Simulation summary

compound; space group; case; theory; result
SiN2; Pa-3; +1% uniaxial strain along [110]; r2SCAN+D3(BJ); "strain energy per atom 1.891 meV/atom; axial stress under uniaxial loading (tensile positive) 8.305 GPa"
BaTa2As2O11; R-3m; (11-20)-plane biaxial strain: +1.2%; PET-MAD-S 1.6 (machine-learned potential); "strain energy per atom 2.058 meV/atom; average in-plane stress (σxx + σyy)/2 (tensile > 0) 1.727 GPa"
delafossite copper indium oxide; -; uniaxial [0001] strain of +0.5%; DFT (PBEsol); "strain energy per atom 0.216 meV/atom; axial stress under uniaxial loading (tensile positive) 1.248 GPa"
SnZrCl6; R-3; +1.6% uniaxial deformation along [0001], cell otherwise fixed; r2SCAN meta-GGA; "strain energy per atom 0.678 meV/atom; axial stress under uniaxial loading (tensile positive) 0.491 GPa"
wurtzite CdS; P63mc; +2% uniaxial strain along [0001]; SCAN; "strain energy per atom 2.108 meV/atom; axial stress under uniaxial loading (tensile positive) 1.393 GPa"
3R-molybdenum diselenide; R3m; uniaxial [11-20] strain of -1%; r2SCAN+D3(BJ); "strain energy per atom 1.150 meV/atom; axial stress under uniaxial loading (tensile positive) -1.803 GPa"
MgGaTlSe2Te2; C2; +1.5% shear, axes [001] and [010]; r2SCAN meta-GGA; "strain energy per atom 0.419 meV/atom; shearing stress 0.288 GPa"
defect chalcopyrite manganese gallium selenide; -; (001)-plane biaxial strain: -1.2%; PET-OMat-S (machine-learned potential); "strain energy per atom 0.975 meV/atom; average in-plane stress (σxx + σyy)/2 (tensile > 0) -0.511 GPa"